Task: estimate the r²SCAN+rVV10 result for the (11$\bar{2}$0) 180° domain wall in wurtzite Zn$_{0.833}$Be$_{0.167}$O (armchair inversion domain wall, one random 240-site supercell) (remark: not checked against measurements).
Answer: wall energy 238 mJ/m² and mean barrier for the wall to move one step, held flat 153 mJ/m²

Task: estimate the harmonic transition-state theory on r²SCAN+rVV10//rev-vdW-DF2 result for the MoF$_6$* + H* → MoF$_5$* + HF* step on Si-terminated MoSi$_2$(112) (tetragonal phase) at 7.3 nm⁻² H precoverage (surface cell area 1.24 nm²) (remark: the same calculation in rev-vdW-DF2 missed its lab check on clean surfaces' barriers; the layer rearranges into a higher form than its reference, and a lower one may exist; a ligand has nearly left the adsorbed molecule; a lower path, on which other bonds change too, may exist; may be too fast, as any rise to the separated fragments isn't counted).
Answer: log10 of the forward rate constant in s⁻¹ (200 °C, per site at unit coverages) -16.4, log10 of the forward rate constant in s⁻¹ (300 °C, per site at unit coverages) -11.0 and log10 of the forward rate constant in s⁻¹ (400 °C, per site at unit coverages) -7.2

Task: estimate the transition-state theory with Eckart tunneling on PW6B95-D3(BJ)//ωB97X-D3(BJ) result for the homogeneous gas-phase protolytic reaction between Ta(CH$_3$)$_3$Cl$_2$ and CH$_3$SH producing Ta(CH$_3$S)(CH$_3$)$_2$Cl$_2$ and CH$_4$ (remark: the same calculation in ωB97M-V missed its lab check on rates).
Answer: log10 of the rate constant in cm³ molecule⁻¹ s⁻¹ (100 °C, high-pressure limit) -23.2, log10 of the rate constant in cm³ molecule⁻¹ s⁻¹ (200 °C, high-pressure limit) -21.6, log10 of the rate constant in cm³ molecule⁻¹ s⁻¹ (300 °C, high-pressure limit) -20.4 and log10 of the rate constant in cm³ molecule⁻¹ s⁻¹ (400 °C, high-pressure limit) -19.6

Task: estimate the RPBE on rescaled r²SCAN geometries result for the Cu-S pair (Cu on Mo's site and S on Mo's site) in Mo [Im-3m] (108-site supercell, 4.59 Å apart, on lattice sites 4.46 Å apart, sharing 2 host neighbours) (remark: the same calculation in r2SCAN missed its lab check on indium's pairs in Cu and Ag; may not be converged with the k-mesh).
Answer: binding energy (positive if they attract) -0.014 eV

Q: What does PBEsol give for zirconium monocarbide [Fm$\bar{3}$m]?
A: The lattice constant a is 4.671 Å.
Experimentally, it has a = 4.689 Å (NaCl type).

Q: What does DD-PBE0 on HSE06 geometries give for the strontium-vacancy pair (Sr$_{\mathrm{Hf}}$–V$_{\mathrm{O}}$) in hafnium zirconate [Pc] (polar orthorhombic phase, Hf and Zr in alternate (001) planes, charge +1, spin 1/2, on the O site with 2 Hf and 1 Zr at a mean 2.11 Å, about C1 symmetry, nucleus: Zr with 7 O at 2.07 to 2.26 Å, 2.07 Å from the atom with the most spin) (remark: this charge is never the stable one; the isotropic part lacks core polarization)?
A: The axial ⁹¹Zr hyperfine coupling b (A∥ = a + 2b) is -0.74 MHz.

Task: estimate the HSE06 result for the calcium-tantalum pair (Ca$_{\mathrm{Hf}}$–Ta$_{\mathrm{Hf}}$) in monoclinic hafnium dioxide [P2$_1$/c] (charge -2, spin 1/2, about C1 symmetry, nucleus: Hf with 7 O at 2.05 to 2.24 Å, 3.41 Å from the atom with the most spin).
Answer: net spin on the atom (in its Voronoi cell) 0.008 electrons, net s spin on the atom (in its PAW sphere) 0.001 electrons and net d spin on the atom (in its PAW sphere) 0.007 electrons

Task: estimate the r2SCAN result for gallium-site platinum (Pt$_{\mathrm{Ga}}$) in gallium(III) phosphide (net spin moment: 1 μB for charge -2, 0 μB for charge -3) (remark: such energies were too low in their lab check).
Answer: vertical photoionization energy (electron release from charge -3) 0.25 eV and vertical emission energy if radiative (hole capture at charge -3) 1.59 eV

Q: What does LAK on r²SCAN geometries give for an O atom (bonded to 3 Ga; 3.63 Å from the defect) at interstitial H (charge +1; as a hydroxyl; nearest metals Ga at 2.4 Å, Ga at 2.5 Å, Ga at 2.7 Å, Ga at 3.0 Å and Ga at 3.5 Å) in amorphous Ga2O3 (remark: such values missed their lab check; a learned potential made the glass; includes a lasting rearrangement of the glass)?
A: The quadrupole coupling C_Q of ¹⁷O is 5.08 MHz.

Task: estimate the LDA result for Sc-doped polar orthorhombic Hf$_{0.5}$Zr$_{0.5}$O$_2$ (Pca2₁) with Sc on 12.5% of cation sites and charge-compensating vacancies on 3.12% of O sites ((111) film with ε$_{xx}$ = ε$_{yy}$ = 0% in the film plane, one Hf$_{14}$Zr$_{14}$Sc$_4$O$_{62}$ SQS supercell, homogeneous reversal, former spacer layers carrying the polarization afterwards and former polar layers acting as spacers) (remark: the same calculation in r2SCAN+rVV10 missed its lab check; real films switch at far lower fields).
Answer: intrinsic coercive field from the path's steepest slope (forward) 9.4 MV/cm and intrinsic coercive field from the path's steepest slope (backward) 4.0 MV/cm

Q: What does RPBE//r²SCAN+rVV10 give for the reaction GeH3* → GeH2* + H* (decomposition of an adsorbed fragment; the group's H moves to a surface Ge atom that is three or more bonds from its site) at the two atoms of one dimer (Ge-GeH3 and Ge-H) on otherwise clean germanium (001)-(2×1) surface (2.56 nm² surface cell) (remark: not checked against measurements)?
A: The reaction energy is 0.71 eV and the reaction energy (to the product, at the best site found) is -0.15 eV.

Task: estimate the r²SCAN on r²SCAN+rVV10 geometries result for hafnium-doped 2H-WSe$_2$ (P63/mmc) at a doping level of 6.7×10²⁰ atoms/cm³ (4.17% W-site substitution) (ordered uncharged dopants in a bulk layered crystal, r2SCAN+rVV10-optimized lattice of the undoped material, spin-orbit effects ignored) (remark: the same calculation in HSE06 missed its lab check).
Answer: optical effective mass along c (undoped host with as many holes in rigid bands) 1.29 m_e and optical effective mass perpendicular to c (undoped host with as many holes in rigid bands) 0.747 m_e